Simulation summary

VBa2O3H (Immm) / HSE / volume per atom: 14.8 Å³/atom